Computed values

Task: estimate the GGA-PBEsol result for a neutral Ga_Mn center in Ga4Mn [Im-3m, #229] (30-atom host supercell).
Answer: average outward relaxation of the first-neighbor shell around the defect 0.063 Å and maximum host-atom displacement Δr_max 0.067 Å

Q: What does GGA-PBE give for a neutral Zr_Pb center (site 2 of 2) in O9Pb3Ti2Zr [Pmm2, #25] (30-atom host supercell)?
A: The average outward relaxation of the first-neighbor shell around the defect is -0.142 Å and the maximum host-atom displacement Δr_max is 0.681 Å.